According to r2SCAN+rVV10, KNp$_{2}$Se$_{6}$ (Immm) has a bare Drude plasma energy of 0.89 eV, a lowest-energy plasmon of 16.20 eV, an absorptance averaged over the solar spectrum in the opaque limit of 77 %, a T$_{lum}$ (film thickness 10 nm) of 71 % and an average imaginary part of the interband relative permittivity (800–2500 nm) of 3.2.
At the r²SCAN level, ScHfCu$_{2}$Sn$_{2}$ (P3m1) shows a reflectance at 450 nm of 45 %, a reflectance at 550 nm of 52 %, a reflectance at 633 nm of 53 % and a reflectance at 650 nm of 53 %.
At the r²SCAN level, ZnCN$_{2}$ (I$\bar{4}$2d) shows a m$_{n}$* parallel to the (001) plane of 0.76 m_e and an electron m* (∥ c) of 0.82 m_e.
According to r2SCAN+rVV10, KZrPS5 (C2/m) has a calculated smallest direct gap of 2.18 eV.
At the r²SCAN level, InAlIrO$_{6}$ (P$\bar{3}$1c) shows an elastic stiffness constant C$_{11}$ of 345 GPa, an elastic stiffness constant C$_{12}$ of 144 GPa, an elastic stiffness constant C$_{13}$ of 125 GPa, an elastic stiffness constant C$_{33}$ of 217 GPa, an elastic stiffness constant C$_{44}$ of 83.1 GPa and an elastic stiffness constant C$_{15}$ of 2.1 GPa.
According to r²SCAN, Ca$_{2}$Mg$_{3}$Zn$_{3}$Ge$_{3}$ (P$\bar{6}$2m) has a maximum ρλ over the transport axes of 53.6 ×10⁻¹⁶ Ω m².
At the r²SCAN level, CaIn$_{5}$Al (P4/mmm) shows a reflectance at 450 nm of 71 %, a reflectance at 550 nm of 72 %, a reflectance at 633 nm of 79 % and a reflectance at 650 nm of 80 %.
At the r2SCAN+rVV10 level, C$_{10}$H$_{10}$N$_{4}$O (P$\bar{1}$) shows a valence-band separation E$_{v1}$ − E$_{v2}$ of 0.15 eV.